DFT (PBEsol) predicts that Ca4Bi4O8IBrCl2 (space group Cm) (remark: doubtful: the cell and its end members may not have kept one structure) has a mixing energy relative to Ca4Bi4O8IBr3 and Ca4Bi4O8ICl3 in the Cm structure of 1.930 meV per atom.